Calculated properties

With HSE06 on r2SCAN+rVV10 geometries, we obtain for a Pbcn-phase HfO2 supercell with substitutional doping of 6.25 La per 100 cations and 3.12 H per 100 anions (stress-free, one quasi-random Hf30La2O62H2 cell) (remark: not checked against measurements) a relative energy with respect to the ferroelectric Pca2_1 phase of 3.4 meV per formula unit. Calculations on a Zn atom (bonded to 5 O at 1.99 to 2.09 Å) in gallium zinc oxide (amorphous, 5 Ga per 1 Zn) (defect-free, quenched sample 6) with r2SCAN with semicore states (remark: such values missed their lab check; a learned potential made the glass) yield a QCC C_Q for Zn-67 of 17.0 MHz. With r2SCAN+rVV10, we obtain for antipolar Pbca Hf0.5Zr0.5O2 co-doped with 6.25% La and 6.25% Gd on the cation sublattice and charge-compensated by 3.12% vacancies on the O sublattice (stress-free, one quasi-random Hf14Zr14La2Gd2O62 cell) (remark: not checked against measurements) a smallest of the three pseudocubic lattice parameters of 5.083 Å, an intermediate pseudocubic lattice parameter of 5.150 Å and a longest cell edge in the pseudocubic setting of 5.283 Å. Calculations on a random distribution of W on the Al sublattice of cubic Al [Fm-3m, no. 225] (5.8 per 100 lattice sites) with DFT-PBEsol yield a typical spacing from one tungsten atom to the closest other tungsten atom of 3.55 Å, a typical separation of W from its nearest Al neighbour of 2.73 Å and a typical spacing from one aluminum atom to the closest other aluminum atom of 2.76 Å. Calculations on boron diffusion along the (20-21)[1-210] symmetric tilt grain boundary in hexagonal close-packed ruthenium with DFT-r2SCAN (remark: this method missed its lab check) yield an activation energy for diffusion along [1-210] (including any defect formation energy) of 0.98 eV, an activation energy for diffusion along [10-1-4] (including any defect formation energy) of 3.32 eV, a minimum activation energy over directions, referenced to bulk diffusion of -0.78 eV and a Qgb,min − Q_bulk + E_seg of -2.34 eV. With ωB97X-D3(BJ), we obtain for gas-phase Ir(EtCp)(CO)_2 + CH3 ⟶ Ir(cyclo[C(CHCH3)CHCHCHCH])(CO)2 + CH4 a Hirshfeld partial charge on the Ir atom of the first product of 0.05 e, a new C–H bond length in the second product of 1.10 Å, a Mayer bond order of the new C-H bond in the second product of 1.00 and a partial atomic charge of carbon in the second product (Hirshfeld method) of -0.17 e. Calculations on an O atom (bonded to 3 In and 1 Zn; 2.93 Å from the defect) at an O vacancy holding one H (charge +1; as H on metal; the missing O was bonded to 2 In and 2 Zn; nearest metals Zn at 1.9 Å, In at 2.1 Å, Zn at 2.6 Å, In at 3.0 Å and In at 3.6 Å) in indium zinc oxide (amorphous, 1 In per 1 Zn) with HSE06 on r2SCAN geometries (remark: such values missed their lab check; a learned potential made the glass; the sign means little, as η is near 1) yield an electric quadrupole coupling constant C_Q of the O-17 nucleus of -2.23 MHz. With HISS, we obtain for Cr_i–B_Si in diamond cubic Si [Fd-3m, no. 227] (net spin 4 μB at charge +1 and 5 μB at charge 0) (remark: this method missed its lab check) a transition level ε(0/+) measured from the VBM of 0.23 eV and a transition level ε(0/+) measured down from the CBM of 1.19 eV. With r2SCAN with semicore states, we obtain for a Zn atom (bonded to 4 O at 1.94 to 2.06 Å) in a-InGaZnO (In:Ga:Zn = 5:1:3) (defect-free, quenched sample 6) (remark: such values missed their lab check; a learned potential made the glass) a QCC C_Q for Zn-67 of 19.6 MHz. Calculations on a Ga atom (bonded to 1 S at 2.28 Å and 3 As at 2.49 to 2.54 Å; bonded to the added S; 2.5 Å into the In0.5Ga0.5As from the interface) at an As dangling bond (backed by one As, one Ga and one In) with S in place of the As (charge -2; 1.0 Å into the In0.5Ga0.5As from the interface) in a stack of Al2O3 on As-terminated In0.5Ga0.5As(001) with r2SCAN ΔSCF on HSE06 geometries (remark: atoms' shifts narrowly missed their lab check; one small model of the interface; the alloy is an ordered stand-in; includes a wider rearrangement of the stack) yield a Ga 2p XPS chemical shift relative to the average binding energy inside defect-free In0.5Ga0.5As of -0.52 eV. With r2SCAN+rVV10 on rev-vdW-DF2 geometries, we obtain for an ordered monolayer of the amine C4H11N (R-NH2 → RNH2*, R = butyl) on clean RuAl(110) (5.32 molecules per nm², 2 per cell) (remark: not checked against measurements; r2SCAN+rVV10's magnetism here may be an artefact) a per-molecule reaction energy ΔEr (from the uncoated surface and gaseous reactant, ΔEr < 0 favorable) of -1.24 eV and a work function of the bare surface of 4.81 eV. With DFT-r2SCAN, we obtain for Al3Sc [Pm-3m] (L12 structure, under a constant hydrostatic pressure of 4 GPa, in tension along [100], other stresses relaxed, stress and strain counted from the hydrostatic state) (remark: past the first instability in r2SCAN) a lateral strain ε_lat normal to the plane containing the load axis and [010] at 15% longitudinal tensile strain of -2.3 %, a lateral strain ε_lat normal to the plane containing the load axis and [010] at 17.5% longitudinal tensile strain of -2.6 %, a lateral strain ε_lat normal to the plane containing the load axis and [010] at 20% longitudinal tensile strain of -2.9 %, a lateral strain ε_lat normal to the plane containing the load axis and [010] at 22.5% longitudinal tensile strain of -3.0 %, a lateral strain ε_lat normal to the plane containing the load axis and [010] at 25% longitudinal tensile strain of -3.3 % and a lateral strain ε_lat normal to the plane containing the load axis and [010] at 27.5% longitudinal tensile strain of -3.5 %. With LAK on r2SCAN geometries, we obtain for a Ga atom (bonded to 4 O; 2.61 Å from the defect) at an O vacancy (charge +2; the missing O was bonded to 2 Ga and 1 Zn; nearest metals Zn at 2.0 Å, Ga at 2.3 Å, Ga at 2.6 Å, In at 3.0 Å and Ga at 3.7 Å) in a-InGaZnO (In:Ga:Zn = 1:4:1) (remark: such values missed their lab check; a learned potential made the glass; includes a lasting rearrangement of the glass) a ⁷¹Ga quadrupole coupling C_Q (eQV_zz/h) of 23.4 MHz. With DFT-r2SCAN, we obtain for Ta migration by the vacancy mechanism in RhAl [Pm-3m] (on Al's site, paired with a vacancy of Al, rich limits set by the pure elements or spontaneous vacancies, ignoring other compounds) (remark: this method missed its lab check; may not be converged with the cell's size; diffusion in real samples may be far faster) a diffusion activation energy at the equilibrium vacancy concentration under Rh-rich conditions of 3.24 eV and a diffusion activation energy at the equilibrium vacancy concentration under Al-rich conditions of 5.02 eV. Calculations on an O atom (bonded to 1 Ga and 2 Zn; 3.88 Å from the defect) at an O vacancy holding two H (charge +2; as one H on metal and a hydroxyl; the missing O was bonded to 3 In and 1 Zn; nearest metals In at 2.1 Å, In at 2.1 Å, Zn at 2.5 Å, In at 2.6 Å and Zn at 3.2 Å) in a-InGaZnO (In:Ga:Zn = 2:1:3) with DFT-r2SCAN (remark: such values missed their lab check; a learned potential made the glass) yield an electric quadrupole coupling constant C_Q of the O-17 nucleus of 4.22 MHz and an electric-field-gradient (EFG) asymmetry η of 0.69. Calculations on the reaction AsH2C(CH3)3(g) + CH3* → AsHC(CH3)3* + CH4(g) (exchange with a surface group; the molecule's H atom bonds to the surface group's C atom, and the rest of the molecule stays on the surface) at a surface In atom on otherwise clean 2×2 reconstruction of the InP(111)A face (a neighbouring P bears H, 1.80 nm² cell) with transition-state theory on r2SCAN+rVV10 (remark: not checked against measurements) yield a log10 of the rate constant in s⁻¹ from the adsorbed state at 400 °C of 5.9, a log10 of the rate constant in s⁻¹ from the adsorbed state at 550 °C of 7.1 and a log10 of the rate constant in s⁻¹ from the adsorbed state at 700 °C of 7.9. With r2SCAN ΔSCF on r2SCAN+rVV10 geometries, we obtain for a surface N atom (bonded to H and Si, and to Sn of the adsorbate; donating an H bond to N; level with the adsorbate-free surface's top heavy atom) beside the adsorbed product of the step N-H* + Sn(NMe2)4 → N-Sn(NMe2)3* + HNMe2 on NH2-terminated α-cristobalite SiO2(101) (4.9 NH2/nm²) (coverage 0.61 per nm²) (remark: its lab check passed, but had no case like this; one of several forms of this termination; the surface is metastable, as it has a lower form; the product may have lower forms) a N 1s binding energy (referenced to the vacuum level of the adsorbate-free surface, calibrated to one measured line) of 401.79 eV. With LAK on r2SCAN geometries, we obtain for GaAlAs2 (P-4m2) doped with tellurium to 6.8×10²⁰ cm⁻³ (3.12% of the arsenic sites) (ordered alloy, periodic array of neutral dopants, at the undoped r2SCAN lattice, no spin-orbit coupling) (remark: not checked against measurements) an Ec(Γ) − E_CBM in the undoped host of 0.143 eV, a change with doping in the energy of the zone-centre valley relative to the conduction band edge of -0.009 eV, an energy of the conduction-band valley at fractional position 0.94 along the Γ→M line relative to the conduction-band minimum, undoped host of 0.248 eV and a shift on doping of the conduction valley located 0.94 of the way from Γ to M relative to the conduction band minimum of -0.013 eV. With HSE06 ΔSCF on r2SCAN+rVV10 geometries, we obtain for a surface O atom (bonded to 2 Sn, and to Al of the adsorbate; 0.7 Å below the adsorbate-free surface's top heavy atom) beside the adsorbed product of the step O-H* + AlMe3 → O-AlMe2* + CH4 on hydroxylated rutile SnO2(110) (OH_t 4.7 nm⁻², OH_br 4.7 nm⁻²) (coverage 0.78 per nm²) (remark: its lab check passed, but had no case like this; the product may have lower forms) an O 1s binding energy (referenced to the vacuum level of the adsorbate-free surface, calibrated to one measured line) of 536.21 eV and an O 1s CLS relative to the substrate component of 0.18 eV. Calculations on a C atom (in C5MoO5; bonded to O, and to 3 Pd of the surface) of reacted Mo(CO)6 (split into C5MoO5 (on Pd) and CO (on Pd)) on adsorbate-free Pd (111) facet (coverage 0.95 per nm²) with r2SCAN ΔSCF on r2SCAN+rVV10 geometries (remark: not checked against measurements; other products may be lower) yield a C 1s core-level shift (work function of the adsorbate-free surface added) with respect to C bound to O and Mo in gaseous molybdenum hexacarbonyl of -2.54 eV, an initial-state part of the C 1s shift (relative to C bonded to O and Mo in gaseous hexacarbonylmolybdenum, after adding the adsorbate-free surface's work function) of 0.53 eV and a final-state (screening) part of the C 1s shift (relative to C bonded to O and Mo in gaseous hexacarbonylmolybdenum, after adding the adsorbate-free surface's work function) of -3.07 eV. Calculations on a Cl atom (bonded to 2 Ir of the surface) of reacted SiMe2Cl2 (split into C2H6ClSi (on Ir and O) and Cl (on Ir)) on (2×2) phase of fcc-site O on Ir(111) at 1/4 ML coverage (coverage 0.98 per nm²) with PBEsol ΔSCF on r2SCAN+rVV10 geometries (remark: its lab check passed, but had no case like this; other products may be lower) yield a Cl 2p3/2 BE (vs. EF, one-point calibration to experiment) of 198.29 eV. Calculations on Re_Al in w-AlN (net spin 5 μB at charge -1 and 4 μB at charge -2, in a metastable form at charge -2) with DD-r2SCAN + one-dimensional multiphonon theory with HSE06 coupling (remark: the carrier changes its orbital on the way; from an extrapolated curve; such values missed their lab check badly, and real capture can be far faster) yield a direct multiphonon electron capture cross-section at 300 K, charge state -1 of 7.4e-18 cm². With DFT-r2SCAN, we obtain for an O atom (bonded to 3 In; 3.06 Å from the defect) at an O vacancy with one H 2.4 Å away (charge -1; as H on metal; the missing O was bonded to 1 In and 3 Zn; the metals nearest to the vacant site are In at 1.7 Å, Zn at 1.8 Å, Zn at 2.0 Å, Zn at 2.3 Å and In at 3.3 Å) in indium zinc oxide (amorphous, 1 In per 3 Zn) (remark: not checked against measurements; a learned potential made the glass; it may ionize in a larger cell; metals trap two of the electrons, and in HSE06 such forms are almost never as stable as charge +1; without the cell's charged background, about 0.2 eV higher per unit of positive charge; with the core hole its sign may differ) an initial-state O 1s core-level binding energy shift relative to the O average in the defect-free film of -0.28 eV and an initial-state ΔBE(O 1s) vs. the same atom without the defect of 0.03 eV. With G0W0@ωB97X-D3(BJ)//ωB97X-D3(BJ), we obtain for gaseous SnMe3(iPr) (name: isopropyltrimethyltin) (remark: not checked against measurements) an ionisation energy of occupied level 8, counted from the highest, degenerate levels grouped of 15.2 eV, an ionisation energy of occupied level 9, counted from the highest, degenerate levels grouped of 15.6 eV, an ionisation energy of occupied level 10, counted from the highest, degenerate levels grouped of 18.9 eV, an ionisation energy of occupied level 11, counted from the highest, degenerate levels grouped of 21.7 eV, an ionisation energy of occupied level 12, counted from the highest, degenerate levels grouped of 22.2 eV and an ionisation energy of occupied level 13, counted from the highest, degenerate levels grouped of 22.2 eV.